crystal  space group  case  functional  result
CBrAs  R3m  ε_biax = -0.5% in the (0001) plane  GLLB-SC  calculated minimum direct band gap 4.869 eV
polar orthorhombic hafnium dioxide  Pca2₁  -  DFT-r2SCAN  electron effective mass 1.88 m_0